DFT results

## the aqueous cleavage of the Si-O bond of Si-OH at a corner of the cube Si8O12, whose other corners bear H (a cluster model of SiO2) by HF2⁻, 3 further explicit waters, etchant at 1 mol/L, associative path
LC-ωPBE-D3(BJ)/SMD//B3LYP-D4 results
remark: this method missed its lab check
Gibbs energy of activation at 25 °C taken as the largest increase from the reactants or any preceding minimum: 63.3 kJ mol⁻¹
log10 of the per-bond transition state theory rate in s⁻¹ at 25 °C in 1 M etchant: 1.7

## As dangling bond (backed by two Ga and one As) with added H near the interface of Al2O3 on As-terminated GaAs(001), 1.2 Å from interface 2 on the GaAs side, bottom As-terminated GaAs(001) surface in contact with Al2O3
HSE06 results
remark: one site in one model; a lower structure may be missing; not checked against measurements
binding energy (positive if bound) relative to interstitial H 7.3 Å into the GaAs (Fermi level at the VBM of GaAs): 0.89 eV
binding energy (positive if bound) relative to interstitial H 7.3 Å into the GaAs (Fermi level at mid-gap of GaAs): 0.89 eV
binding energy (positive if bound) relative to interstitial H 7.3 Å into the GaAs (Fermi level at the CBM of GaAs): 0.06 eV

## amorphous SiO2 with 4.1×10¹⁴ OH/cm², reaction O-H* + Ru(dmbd)(CO)3 → O-Ru(CO)3(dmbd·H)* (Ru(dmbd)(CO)3 = tricarbonyl(2,3-dimethylbutadiene)ruthenium) at a full inhibitor layer of trimethoxy(propyl)silane (bound by Si(nPr)(OMe)3 + H* → SiC5H13O2* + CH4O; 2.8 per nm²), less one molecule per cell,, supercell area 1.45 nm², p_gas = 10 Pa
transition-state theory on HSE06-D3(BJ)//r²SCAN+rVV10 results
remark: not checked against measurements; an unconfirmed saddle; one patch of a glass that a learned potential made; the product can fall back, so it assumes a further step that takes 1 s; the slab has a lower form; with estimated vibrations
base-10 logarithm of the per-site net rate in s⁻¹ at 150 °C, assuming no competing reactions: -21.7
base-10 logarithm of the per-site net rate in s⁻¹ at 250 °C, assuming no competing reactions: -20.7
base-10 logarithm of the per-site net rate in s⁻¹ at 350 °C, assuming no competing reactions: -20.0

## 180° polarization domain wall on the (010) plane of orthorhombic Hf0.750Ti0.250O2 (space group No. 29, Pca2_1), same tetragonal pattern on both sides, polar layers in registry, one random alloy configuration, 216-site supercell
HSE06 on r²SCAN+rVV10 geometries results
remark: not checked against measurements
domain wall energy per unit area: 419 mJ/m²
mean barrier for the wall to move one step, held flat (with oxygen staying in its cation tetrahedron): 238 mJ/m²

## InAs (F-43m), Tl on In's site at the intrinsic stacking fault on (111), charge 0
HSE06 on r²SCAN geometries (VASP) results
remark: not checked against measurements
ΔE_seg (site adjacent to the fault plane, nearest position, negative = segregation favored): 0.008 eV
ΔE_seg (most favorable site near the fault, negative = segregation favored): 0.000 eV

## tetragonal (P42/nmc) ZrO2 with N on 3.12% of the anion sites and compensating vacancies on 1.56% of the O sites, clamped to the polar phase's (111) plane at -2% biaxial strain, in its own lowest orientation, Zr32O61N2 cell
r²SCAN+rVV10 results
remark: this method missed its lab check
average clamped static dielectric constant: 48.3
static relative permittivity perpendicular to the film plane, strain held fixed, 4-fold axis inclined about 55° to the normal: 68.2
lowest principal low-frequency permittivity at constant strain, electronic plus ionic: 19.6
ε_2^S (static, ε_1^S ≤ ε_2^S ≤ ε_3^S, principal values): 36.8
highest principal static k value at fixed strain: 88.6

## an O vacancy with added F near the interface of amorphous Al2O3 on amorphous In3GaZn2O8, 0.4 Å into the amorphous Al2O3 from interface 2
HISS results
remark: one site in one model; includes a wider rearrangement of the stack; not checked against measurements
energy gain on capture of a free F atom (positive if bound) without change of the charge state +1: 6.65 eV

## freestanding monolayer 2H-MoTe2 with CO at the Te site
HSE06 results
remark: may be a broken-symmetry spin state; such sites, shapes and spins missed their lab check
μ_spin, net, at charge -2: 0.0 Bohr magnetons

## aqueous half-reaction [MoOCl(OH)3(H2O)]⁻ + H⁺ + e⁻ ⇌ [MoCl(OH)4(H2O)]⁻
PBE0-D3(BJ)/SMD//B3LYP-D4 with 12 explicit outer waters results
remark: the method's mean absolute error on like measurements is 0.19 V
E⁰ vs. standard hydrogen electrode: -0.21 V

## gas-phase dissociation TiEtCl → TiEt + Cl
PBE0-D3(BJ)//ωB97X-D3(BJ) results
remark: not checked against measurements
energy required to break the bond at T = 0 K: 4.96 eV

## SiH2F2 adsorbed on Si-terminated C49-TiSi2(021) (axes a < c < b)
rev-vdW-DF2 results
remark: this method missed its lab check; some starts fell apart, so it may be short-lived
adsorption energy, with more negative values meaning stronger binding: -0.22 eV
formation energy (gas-phase references: HF, SiH4, H2): -2.70 eV

## amorphous InGaZnO4 (cooled at 3 K/ps), Zn atom (bonded to 5 O; to 4 O without the defect; 2.77 Å from the defect) at interstitial H (charge -1; as a hydroxyl; nearest metals In at 2.5 Å, In at 2.5 Å, In at 2.7 Å, Zn at 2.8 Å and Zn at 2.8 Å)
LAK on r²SCAN geometries results
remark: such values missed their lab check; a learned potential made the glass; it may ionize in a larger cell; metals trap two of the electrons, and in HSE06 such forms are almost never as stable as charge +1; includes a lasting rearrangement of the glass
electric quadrupole interaction constant C_Q(⁶⁷Zn): -18.4 MHz

## gas-phase reaction AlCl2(OEt) → AlHCl2 + MeCHO
ωB97M-V//PBE0-D3(BJ) results
remark: not checked against measurements
enthalpy of reaction at 298 K: 188.5 kJ mol⁻¹
Gibbs free energy of reaction at 298 K and 1 bar: 142 kJ mol⁻¹
Gibbs free energy of reaction at 500 K and 1 bar: 108 kJ mol⁻¹
Gibbs free energy of reaction at 700 K and 1 bar: 73 kJ mol⁻¹

## bare bixbyite Y2O3(111), top Y atom (originally bonded to 5 O) carrying 3 hfac (the surface has 3 H on its O atoms), 1.94 nm² cell
r²SCAN+rVV10 results
remark: a state may be metastable
Bader charge of the Y atom: 2.22 e
Σq_Bader over the ligands: -2.79 e
displacement of the Y atom toward the vacuum: 0.04 angstrom
smallest bond length linking the yttrium atom to the surface: 2.13 angstrom
number of remaining Y–surface bonds: 4

## Li-Si co-doped wurtzite GaN with 8.33% Li and 16.7% Si on the cation sites, cell and ions relaxed to zero stress, single Ga36Si8Li4N48 SQS cell
r²SCAN+rVV10 results
remark: not checked against measurements
longitudinal bulk acoustic wave velocity along the c axis, open circuit: 8.47 km/s

## amorphous In-Ga-Zn-O (In:Ga:Zn = 4:2:3), Zn atom (bonded to 4 O; 3.59 Å from the defect) at an O vacancy holding one H (charge +1; as H on metal; the missing O was bonded to 3 In and 1 Zn; nearest metals In at 1.9 Å, Zn at 2.0 Å, In at 2.5 Å, In at 3.1 Å and Zn at 3.5 Å)
r²SCAN results
remark: such values missed their lab check; a learned potential made the glass
electric quadrupole interaction constant C_Q(⁶⁷Zn): -14.9 MHz
quadrupolar asymmetry: 0.28

## reaction Cu(CH3CH(CH2)CH3)* + H* → Cu* + CH3CH(CH3)CH3* on Al-terminated θ-CuAl2(001)
harmonic transition-state theory on RPBE//rev-vdW-DF2 results
remark: the surface itself rearranges
log10 of the site-normalized backward rate constant in s⁻¹ at unit coverages, 300 °C: 2.8

## bare Mo(110) surface, reaction [C4H9O3P]H* + HfCl4 → [C4H9O3P]HfCl3* + HCl at a full inhibitor layer of butylphosphonic acid (bound by BuPO3H2 → PC4H10O3* + ½ H2; 5.9 per nm²), 1.54 nm² of surface per supercell
optB88-vdW//r²SCAN+rVV10 results
remark: not checked against measurements; from a constrained structure, not a true saddle
apparent barrier (transition state vs. separated reactants): 4.19 eV
energy barrier with respect to the adsorbed state: 4.66 eV

## the reaction SiClF2* → SiClF* + F* on Si-terminated Mo5Si3(110)
RPBE//rev-vdW-DF2 results
remark: not checked against measurements
ΔE_rxn (species adsorbed separately): -0.02 eV

## MeSH adsorbed on bare RuO2(110), molecularly adsorbed at 0.85 per nm²
r²SCAN+rVV10 results
remark: the slab's magnetism is unchecked; the slab's magnetism is probably much exaggerated; at best metastable, as a reacted form is lower in r2SCAN+rVV10
Q_Bader(adsorbate), net: 0.25 e
work function change upon adsorption: -0.64 eV
adsorbate magnetic moment, Hirshfeld spin analysis, magnitude: 0.00 Bohr magnetons

## the reaction C2H6* → C2H5* + H* on Si-terminated NiSi2(111)
optB88-vdW//rev-vdW-DF2 results
remark: the same calculation in rev-vdW-DF2 missed its lab check
activation barrier relative to the adsorbed reactant: 1.61 eV
E_TS relative to the gas-phase reactant: 1.35 eV

## β-Si3N4 (P63/m), Ti on Si's site next to interstitial H, charge +1, C1 symmetry
HSE06 at r²SCAN's lattice results
bond length r(H–N) in the defect centre: 1.068 angstrom
H···A distance (A = nearest acceptor faced by the defect H, here N): 1.642 angstrom

## (100) silicon with a 2×1 dimer reconstruction and every dimer atom singly H-terminated, etch step (*Si)2(*SiH)CH + F2(g) → (*Si)2CHF + *SiHF (F2 breaking the C-Si dimer bond; C in place of the reacting Si atom), simulation box with 1.18 nm² in-plane area
r²SCAN+rVV10 results
remark: the product probably lies well above its usual form
d(C–F) of the new bond in the product: 1.43 angstrom
d(Si–F) of the new bond in the product: 1.63 angstrom

## 2H-WSe2, N–P defect pair (N_Se–P_Se), 2H polytype, at the measured lattice, charge 0, atom: W with 1 N at 1.98 Å, 1 P at 2.43 Å and 4 Se at 2.55 to 2.58 Å, 2.0 Å from the defect
r²SCAN results
QTAIM atomic charge of W in the ground state: 1.31 e
Δq_Bader(W) relative to the pristine bulk: 0.21 e